First-principles data

InGaZnO₄ (amorphous), In atom (neighbours O at 2.08, 2.14, 2.21 and 2.30 Å; H at 1.73 Å; nearest metal Zn at 3.23 Å; 1.73 Å from the defect) at interstitial H (charge -1; as H on metal; nearest metals In at 1.7 Å, Ga at 1.9 Å, Ga at 2.9 Å, In at 3.4 Å and In at 3.5 Å); LAK ΔSCF on r2SCAN geometries (remark: not checked against measurements; a learned potential made the glass; usually not the lowest form at this charge; without the cell's charged background, about 0.2 eV higher per unit of positive charge); In 3d core-level binding energy shift relative to the In average in the defect-free film 0.16 eV